Calculated properties

formula	space group	system	functional	IP [eV]
MgHgS2	R-3m	(11-20) surface, 3.9 Å film	DFT (r2SCAN)	6.45
orthorhombic BaH2TeO2F4 (100) surface	Pmn2_1	4.1 Å film	r²SCAN+D3(BJ)-ATM	7.05